Simulation summary

According to r2SCAN+rVV10, CdI2-type magnesium diiodide has a shear modulus of 10.5 GPa, a Young's modulus of 26.5 GPa, a Poisson ratio of 0.26, a density of 4.49 g/cm³, a hydrostatic bulk modulus of 16.2 GPa and a universal anisotropy index of 2.1. As measured, it has a density of 4.43 g/cm³ (298 K).

According to DFT (r2SCAN), LaNiP (space group P63/mmc) has a shear modulus of 48.3 GPa, a Young's modulus of 127 GPa, a Poisson ratio of 0.31, a density of 6.60 g/cm³, a hydrostatic bulk modulus of 112 GPa and a universal anisotropy index of 0.08.

According to DFT (r2SCAN), Sc2C (space group Fd-3m) has a shear modulus of 56.5 GPa, a Young's modulus of 140 GPa, a Poisson ratio of 0.24, a density of 3.19 g/cm³, a hydrostatic bulk modulus of 89.1 GPa and a universal anisotropy index of 0.58.

According to DFT (r2SCAN), WMoCo₂P₄ (space group P6̄m2) has a shear modulus of 135 GPa, a Young's modulus of 337 GPa, a Poisson ratio of 0.25, a density of 8.29 g/cm³, a hydrostatic bulk modulus of 224 GPa and a universal anisotropy index of 0.19.

According to DFT (r2SCAN), selenospinel CuRh₂Se₄ has a shear modulus of 25.1 GPa, a Young's modulus of 69.5 GPa, a Poisson ratio of 0.38, a density of 7.11 g/cm³, a hydrostatic bulk modulus of 101 GPa and a universal anisotropy index of 0.34.

According to r2SCAN+rVV10, TiSbS₃ (space group Pnma) has a shear modulus of 26.7 GPa, a Young's modulus of 65.5 GPa, a Poisson ratio of 0.22, a density of 4.16 g/cm³, a hydrostatic bulk modulus of 37.7 GPa and a universal anisotropy index of 1.0.

According to r2SCAN+rVV10, Li2TlPSe4 (space group I-42m) has a shear modulus of 13.8 GPa, a Young's modulus of 35.9 GPa, a Poisson ratio of 0.30, a density of 4.85 g/cm³, a hydrostatic bulk modulus of 28.6 GPa and a universal anisotropy index of 0.48.

According to DFT (r2SCAN), Mg₃TiO₂(BO₃)₂ (space group Pmc2₁) has a shear modulus of 72.6 GPa, a Young's modulus of 187 GPa, a Poisson ratio of 0.29, a density of 3.33 g/cm³, a hydrostatic bulk modulus of 147 GPa and a universal anisotropy index of 0.68. Experiment gives Mg3TiO2(BO3)2 (warwickite, Pnma) a density of 3.35 g/cm³.